We ran DFT-PBEsol on Co2NiSi6 in Immm and found that its lattice constant a is 3.761 Å, its lattice constant b is 5.334 Å, its lattice constant c is 11.29 Å, its density is 5.058 g/cm³, its mean distance to the nearest neighbour is 2.298 Å and its shortest distance between two atoms is 2.293 Å.
We ran DFT-PBE on the point defect S_Sb (site 2 of 5) in monoclinic AlB₄Sb₅ in Cm (1-in-15 replacement) and found that its lattice constant a is 6.684 Å, its lattice constant b is 3.782 Å, its lattice constant c is 16.05 Å, its mean distance from the doped site to its 4 nearest neighbours is 2.275 Å and its change in volume per atom is -1.327 %.
When GeSiO4 in Cmmm is calculated with DFT-PBEsol, the lattice constant a is 6.064 Å, the lattice constant b is 6.130 Å and the lattice constant c is 2.782 Å.
When WMo3S4Se4 in Pm is calculated with PBE+D3(BJ), the lattice constant a is 5.557 Å, the lattice constant b is 3.213 Å and the lattice constant c is 12.50 Å.
When monoclinic Mo₄S₅Se₃ in Pm is calculated with PBE+D3(BJ), the lattice constant a is 5.533 Å, the lattice constant b is 3.196 Å, the lattice constant c is 12.34 Å, the density is 5.943 g/cm³, the mean distance to the nearest neighbour is 2.431 Å and the β of the conventional cell is 90.01 °.
When the point defect Hf_Nb (next to 6 C) in trigonal Nb₂W₃C₂N₃ in P3m1 (Hf doping level: 12.5%) is calculated with DFT-PBEsol, the lattice constant a is 2.919 Å, the lattice constant c is 14.25 Å, the mean distance from the doped site to its 6 nearest neighbours is 2.305 Å and the change in volume per atom is 0.488 %.
When the point defect P_C (next to 1 Si and 3 Ti) in rhombohedral TiSiC₂ in R3m (1-in-14 replacement) is calculated with DFT-r2SCAN, the lattice constant a is 3.205 Å, the lattice constant c is 16.38 Å, the mean distance from the doped site to its 4 nearest neighbours is 2.290 Å and the change in volume per atom is 3.576 %.
We ran DFT-PBE on orthorhombic PtNiSi₂ in Pmn2₁ and found that its lattice constant a is 3.524 Å, its lattice constant b is 5.402 Å, its lattice constant c is 5.836 Å, its density is 9.267 g/cm³, its mean distance to the nearest neighbour is 2.366 Å and its shortest distance between two atoms is 2.361 Å.